Computed values

r2SCAN meta-GGA run on hexagonal hafnium diboride finished: elastic shear modulus = 253 GPa, modulus of elasticity = 572 GPa; vs measured: shear modulus 228 GPa, Young's modulus 480 GPa (hexagonal)
r2SCAN meta-GGA run on Zr5Si3/CdSe (0001) Schottky junction finished: interface energy = -0.778 J/m^2
r2SCAN meta-GGA run on Na2Bi2ZrTi3O12 (space group P4) finished: net magnetic moment μ = 0.0 μ_B/atom
r2SCAN+rVV10 run on tetragonal Ba3SiO5 (001) with a SiO2 (001) (I-42d) overlayer, lattice match 3 finished: work of separation per unit area = 1.65 J/m^2, shortest nearest-neighbor distance across the interface = 1.58 Å, interface dipole potential step ΔV = 2.85 eV
r2SCAN+rVV10 with HSE06 band edges run on hexagonal MoTe2 (0001)/monoclinic MnPS3 (001) finished: band offset VBM(MoTe2) − VBM(MnPS3) = 1.73 eV, band offset CBM(MoTe2) − CBM(MnPS3) = -0.0485 eV
r2SCAN+rVV10 with HSE06 band edges run on cubic CaS (100)/L-Mg2NF (001) finished: band offset VBM(CaS) − VBM(Mg2NF) = -0.410 eV, band offset CBM(CaS) − CBM(Mg2NF) = -0.687 eV
r2SCAN+rVV10 run on cubic NaBr (100) with a cubic Pd13Te3 (100) overlayer finished: shortest nearest-neighbor distance across the interface = 2.63 Å, interface dipole potential step ΔV = 1.34 eV
r2SCAN+rVV10 run on F-43m ZnS(110) on F-43m TiNiSn(110) finished: work of separation per unit area = 1.54 J/m^2, shortest nearest-neighbor distance across the interface = 2.29 Å, interface dipole potential step ΔV = 0.219 eV
r2SCAN+rVV10 run on rhombohedral CuAlO2 (01-12) with an orthorhombic Mo2C (101) overlayer finished: shortest nearest-neighbor distance across the interface = 1.90 Å, interface dipole potential step ΔV = -0.0632 eV
r2SCAN+rVV10 run on SiO2 (101) (I-42d) with a corundum-type Mg4Nb2O9 (0001) overlayer finished: work of separation per unit area = 1.12 J/m^2, shortest nearest-neighbor distance across the interface = 1.64 Å, interface dipole potential step ΔV = -3.15 eV
HSE06 with spin–orbit coupling run on Ga0.6875In0.3125As–GaSb0.125As0.875 heterointerface on a (001) In0.375Al0.625As substrate finished: band offset CBM(GaAs0.875Sb0.125) − CBM(In0.3125Ga0.6875As) = 0.188 eV, band offset VBM(In0.3125Ga0.6875As) − VBM(GaAs0.875Sb0.125) = -0.172 eV, computed energy gap of Ga0.6875In0.3125As = 0.719 eV, computed energy gap of GaSb0.125As0.875 = 0.734 eV
r2SCAN+rVV10 with HSE06 band edges run on I4/mcm Mo2B(001) on F-43m AlP(100) (remark: this method failed a lab check: a barrier's change between two metals on one substrate) finished: Schottky barrier to the conduction band = 0.890 eV, Schottky barrier to the valence band = 1.37 eV